r2SCAN predicts that Y2RhGa3 (P63/mmc, #194) has a mean interband ε″ (800–2500 nm) of 31.
r2SCAN predicts that LaMnCuGe2 (I-4m2, #119) has a mean interband ε″ (800–2500 nm) of 22.
r2SCAN+rVV10 predicts that Sr3Pt4Sb4 (Immm, #71) has a mean interband ε″ (800–2500 nm) of 19.
r2SCAN+rVV10 gives Ba2GaBi3 (Pmm2, #25) a mean interband ε″ (800–2500 nm) of 20.
r2SCAN+rVV10 gives LaCuI (P-3m1, #164) a mean interband ε″ (800–2500 nm) of 14.
r2SCAN predicts that Hf2NbSi2 (P4/mbm, #127) has a mean interband ε″ (800–2500 nm) of 31.
r2SCAN gives ScIr2Al (P4/mmm, #123) a mean interband ε″ (800–2500 nm) of 31.
r2SCAN gives CuNb2Te4 (Pm, #6) a mean interband ε″ (800–2500 nm) of 17.
r2SCAN gives Zr5Sn2Si2 (Cmce, #64) a mean interband ε″ (800–2500 nm) of 30.
r2SCAN+rVV10 predicts that Y4AuPTe2 (P2/m, #10) has a mean interband ε″ (800–2500 nm) of 20.
r2SCAN+rVV10 predicts that La5RhSe4 (I4/mmm, #139) has a mean interband ε″ (800–2500 nm) of 19.
r2SCAN+rVV10 predicts that LaTh3Bi4 (Cmmm, #65) has a mean interband ε″ (800–2500 nm) of 2.9.